Calculated properties

Formula; Symmetry; Case; Functional; Remark; Result
Ag₂PbCl₄; C2/m; -; GFN1-xTB (tight binding); -; "isotropic shear modulus μ (Hill approximation) 7.72 GPa; VRH-averaged elastic modulus E 21.08 GPa; ν (Hill average) 0.365; longitudinal sound speed in the polycrystalline material 2.659 km s⁻¹; shear sound speed (polycrystalline) 1.226 km s⁻¹"
RbCdInBr₆; P312; on the lattice of RbCdInCl6; PBEsol0+SOC; -; theoretical minimum vertical band gap 4.478 eV
KCuC₂; C2/m; -; AFQMC; -; crystal binding energy relative to isolated atoms 4.676 eV atom⁻¹
PdIn₂; Fm3̄m; -; MACE-MPA-0 (machine-learned potential); -; "longitudinal sound speed in the polycrystalline material 3.439 km s⁻¹; shear sound speed (polycrystalline) 1.661 km s⁻¹; θ_D^el 196.4 K"
Zn2Ga2Sn2BiSb5; C2; -; r2SCAN; -; "volumetric mass density 5.870 g cm⁻³; average nearest-neighbour interatomic distance 2.691 Å; lattice constant a 6.317 Å; b-axis length 18.79 Å; length of lattice vector c 6.318 Å; angle between the a and c axes of the conventional cell 90.36 deg"
Sc2Zr2BiSb; I4mm; -; r²SCAN+rVV10; -; density of states N(E) averaged over approximately E_F ± 0.2 eV 0.970 states/eV per atom
BaPdH2; R-3m; -; vdW-DF-cx; -; atomic volume 19.1 Å3/atom
CaRuO4; I41/a; -; r2SCAN; -; lowest optical-branch frequency at the BZ center (negative for an imaginary mode) 65.61 cm⁻¹
WAlO4; P21/c; -; vdW-DF3-opt2; doubtful: it includes the strain energy of another functional's geometry; ΔE relative to C2/m 126.5 meV per atom
Ag₂HfP₂; P3̄m1; -; PBEsol; -; "elastic constant C33 155.3 GPa; elastic constant C44 69.65 GPa; ν (Hill average) 0.312; longitudinal sound speed in the polycrystalline material 4.712 km s⁻¹; shear sound speed (polycrystalline) 2.463 km s⁻¹; θ_D^el 315.1 K"
MgP₂; Pna2₁; -; MACE-MPA-0 (machine-learned potential); without LO-TO splitting; highest phonon wavenumber at q = 0 (without LO–TO splitting) 366 cm⁻¹
Ca3NF3; P21/m; -; PET-MAD-S 1.6 (machine-learned potential); -; atomic volume 15.2 Å3/atom
ScAgSeTe; R3̄m; -; HSE06; doubtful; conduction-band effective mass 0.69 m_e
YHf₂; R3̄m; -; PBEsol; -; "elastic constant C13 41.29 GPa; elastic constant C33 147.3 GPa; elastic constant C44 36.09 GPa; Drude plasma energy ħω_p averaged over directions 3.799 eV; intraband plasma frequency ω_p (E ∥ ab) 3.955 eV; ρ_0λ averaged over transport directions 11.88 10⁻¹⁶ Ω m²"
Cd₅HgS₆; P31m; -; r²SCAN+D3(BJ)-ATM; -; ΔH_f -0.75 eV atom⁻¹
Ti₃Ru₂Ir; P4/mmm; -; PBEsol; -; ΔH_f -0.78 eV atom⁻¹